Simulation summary

orthorhombic Ir7Nb5 (space group Pmm2, no. 25), at 12 GPa / DFT-PBEsol (remark: doubtful: the average over energy may be far from the value at the Fermi level itself, and can even change the other way) / density of electronic states g(E) within roughly 0.4 eV on either side of the Fermi level 0.774 states/eV per atom
triclinic C4N5S3 (space group P-1, no. 2), at 4 GPa / r²SCAN-L / density of electronic states g(E) within roughly 0.4 eV on either side of the Fermi level 0.154 states/eV per atom
orthorhombic InB6N4As3 (space group Imm2, no. 44) / DFT-r2SCAN / density of electronic states g(E) within roughly 0.4 eV on either side of the Fermi level 0.054 states/eV per atom
CaNi3CuB (space group P6/mmm) / r²SCAN+SOC / density of electronic states g(E) within roughly 0.4 eV on either side of the Fermi level 0.355 states/eV per atom
tetragonal Cu8Pd2CoMn (space group I4mm, no. 107), on the lattice of MnCoPd2Ni8 / DFT-PBEsol / density of electronic states g(E) within roughly 0.4 eV on either side of the Fermi level 0.542 states/eV per atom / degree of spin polarisation around E_F -18.01 % / largest local spin magnetic moment μ_spin 3.205 μB
monoclinic PtSn2TiSe8 (space group Cm, no. 8) / SCAN+rVV10 / density of electronic states g(E) within roughly 0.4 eV on either side of the Fermi level 0.240 states/eV per atom
trigonal GaCo3Mn5Nb3 (space group P3m1, no. 156) / HSEsol / density of electronic states g(E) within roughly 0.4 eV on either side of the Fermi level 0.652 states/eV per atom
triclinic Al2Cu2ZnS6 (space group P1, no. 1) / DFT (LDA) / density of electronic states g(E) within roughly 0.4 eV on either side of the Fermi level 0.481 states/eV per atom
cubic ordered Ta0.75Nb0.25Co2Ga (space group Pm-3m, no. 221), spins ferromagnetic / DFT-PBEsol / density of electronic states g(E) within roughly 0.4 eV on either side of the Fermi level 0.553 states/eV per atom / degree of spin polarisation around E_F -3.71 % / largest local spin magnetic moment μ_spin 0.962 μB
monoclinic MoNbTi2Se8 (space group Cm, no. 8) / r²SCAN+rVV10 / density of electronic states g(E) within roughly 0.4 eV on either side of the Fermi level 0.455 states/eV per atom / degree of spin polarisation around E_F 18.28 % / largest local spin magnetic moment μ_spin 0.455 μB
monoclinic ordered Mg1.5Cd0.5Hf2Co3 (space group Pm, no. 6) / DFT (LDA) / density of electronic states g(E) within roughly 0.4 eV on either side of the Fermi level 0.806 states/eV per atom
Mo2V2S3Te5 (space group P3m1) / r²SCAN+rVV10 / density of electronic states g(E) within roughly 0.4 eV on either side of the Fermi level 0.230 states/eV per atom / degree of spin polarisation around E_F 2.45 % / largest local spin magnetic moment μ_spin 1.121 μB
monoclinic SnCd6S3Se4 (space group Cm, no. 8), +2% biaxial strain in the (001) plane / r²SCAN-L / density of electronic states g(E) within roughly 0.4 eV on either side of the Fermi level 0.057 states/eV per atom
tetragonal Ni5AuPt4 (space group P4/mmm, no. 123), no spin / rMS-RPBEl / density of electronic states g(E) within roughly 0.4 eV on either side of the Fermi level 1.557 states/eV per atom
Sr3Ag2Zn2Sb4 (space group P-3m1), +4.5% shear strain between [1-100] and [0001] / DFT-PBEsol / density of electronic states g(E) within roughly 0.4 eV on either side of the Fermi level 0.116 states/eV per atom / strain-induced change in total energy 2.538 meV/atom / shear stress 0.689 GPa
tetragonal ordered SrAu5Al0.5Ga0.5 (space group P-4m2, no. 115), -3% uniaxial strain along [001], other dimensions held / DFT-PBEsol / density of electronic states g(E) within roughly 0.4 eV on either side of the Fermi level 0.343 states/eV per atom / σ (uniaxial, tension positive) -7.016 GPa
Mo2ReSnS8 (space group Pm) / HSE06+D3(BJ) / density of electronic states g(E) within roughly 0.4 eV on either side of the Fermi level 0.206 states/eV per atom
Ti6Co5Ni (space group Immm) / DFT-PBEsol / density of electronic states g(E) within roughly 0.4 eV on either side of the Fermi level 1.174 states/eV per atom / degree of spin polarisation around E_F 7.82 % / largest local spin magnetic moment μ_spin 0.682 μB
monoclinic CrMg2N3 (space group C2/c, no. 15) / PBEsol+SOC / density of electronic states g(E) within roughly 0.4 eV on either side of the Fermi level 0.265 states/eV per atom / largest local spin magnetic moment μ_spin 1.093 μB / maximum magnitude of the site-projected orbital moment 0.018 μB
trigonal ordered GeS0.5Te1.5 (space group P-3m1, no. 164) / r²SCAN+rVV10 / density of electronic states g(E) within roughly 0.4 eV on either side of the Fermi level 0.457 states/eV per atom
W6Cu7 (space group R-3m) / DFT (LDA) / density of electronic states g(E) within roughly 0.4 eV on either side of the Fermi level 0.722 states/eV per atom
tetragonal IrSrBaO4 (space group I4mm, no. 107) / vdW-DF-C09 (remark: doubtful: the cells may be in different spin or electronic states, so their differences needn't come from the stated change) / density of electronic states g(E) within roughly 0.4 eV on either side of the Fermi level 0.467 states/eV per atom
tetragonal Au2AgCuBa4O8 (space group I4/mmm, no. 139), at 2.5 GPa / DFT-HSE06 (remark: doubtful: the average over energy may be far from the value at the Fermi level itself, and can even change the other way) / density of electronic states g(E) within roughly 0.4 eV on either side of the Fermi level 0.294 states/eV per atom
monoclinic Sn7HfB4N4 (space group Cm, no. 8) / TPSS / density of electronic states g(E) within roughly 0.4 eV on either side of the Fermi level 0.243 states/eV per atom
cubic ZnAgCr4Se8 (space group F-43m, no. 216) / DFT-r2SCAN / density of electronic states g(E) within roughly 0.4 eV on either side of the Fermi level 0.305 states/eV per atom / degree of spin polarisation around E_F 48.88 % / Hill-averaged shear modulus G_H 21.96 GPa / Young's modulus (Voigt–Reuss–Hill average) 60.03 GPa / elastic constant C11 99.86 GPa / elastic constant C12 62.57 GPa
orthorhombic Mn3V6TiZr2 (space group Immm, no. 71), -0.5% uniaxial strain along [001] / BLYP / density of electronic states g(E) within roughly 0.4 eV on either side of the Fermi level 1.062 states/eV per atom
orthorhombic PtCu (space group Pmma, no. 51) / DFT-HSE06 / density of electronic states g(E) within roughly 0.4 eV on either side of the Fermi level 0.420 states/eV per atom
orthorhombic ScYLi2Te4 (space group Cmmm, no. 65) / EV93 / density of electronic states g(E) within roughly 0.4 eV on either side of the Fermi level 0.246 states/eV per atom
orthorhombic CrLuB4 (space group Cmmm, no. 65), on the lattice of ScCrB4 / DFT-PBEsol / density of electronic states g(E) within roughly 0.4 eV on either side of the Fermi level 0.237 states/eV per atom
orthorhombic WUB4 (space group Cmmm, no. 65) / AM05+SOC (remark: doubtful: the average over energy may be far from the value at the Fermi level itself, and can even change the other way) / density of electronic states g(E) within roughly 0.4 eV on either side of the Fermi level 0.794 states/eV per atom
orthorhombic V3C (space group Pnma, no. 62) / r²SCAN+rVV10 / density of electronic states g(E) within roughly 0.4 eV on either side of the Fermi level 0.749 states/eV per atom
monoclinic Fe5B2 (space group C2/c, no. 15) / DFT-PBEsol / density of electronic states g(E) within roughly 0.4 eV on either side of the Fermi level 0.830 states/eV per atom / degree of spin polarisation around E_F -12.54 % / Hill-averaged shear modulus G_H 112.4 GPa / Young's modulus (Voigt–Reuss–Hill average) 289.8 GPa / largest local spin magnetic moment μ_spin 2.146 μB / ν_H 0.289